Calculated properties

DFT (LDA) gives cubic N4VZr3 in Pm-3m, no. 221 (remark: not the ground state; doubtful: it includes the strain energy of another functional's geometry) an energy of mixing from ZrN and VN in the Fm-3m structure of 110.1 meV/atom.